Simulation summary

CrPtNi6 [Fmmm] | HSE | DOS within ~0.4 eV of EF 0.412 states/eV per atom | spin polarization near the Fermi level -20.60 % | largest on-site spin moment 3.384 Bohr magnetons
ScFe8Al3 [P3m1], neutral Sc-on-Al antisite (next to 3 Al, 12 Fe and 1 Sc), 36-atom cell | GGA-PBEsol | DOS within ~0.4 eV of EF 1.062 states/eV per atom | spin polarization near the Fermi level -0.73 % | total magnetic moment per cell 23.36 Bohr magnetons | largest on-site spin moment 1.349 Bohr magnetons
Pa3As4 [I-43d, No. 220], Bi at the As position, 1 in every 16 substituted | rMS-RPBEl | DOS within ~0.4 eV of EF 1.598 states/eV per atom
Ti10VSb5 [C2], neutral Sb vacancy (next to 10 Ti), 32-atom cell | r²SCAN | DOS within ~0.4 eV of EF 0.955 states/eV per atom